First-principles data

CsS<sub>4</sub>SiY (P2<sub>1</sub>) was studied in r²SCAN+rVV10 shifted to the HSE06 gap, where its direct absorption onset at α = 1 μm⁻¹ equals 4.17 eV, its calculated blueshift of the absorption onset from the bandgap equals 0.26 eV, its direct absorption onset at α = 10 μm⁻¹ equals 4.54 eV, its direct absorption coefficient at 589 nm equals 0.00 per μm and its ideal solar conversion efficiency of a 0.5 micron thick PV cell without phonon-assisted absorption equals 0.0 %.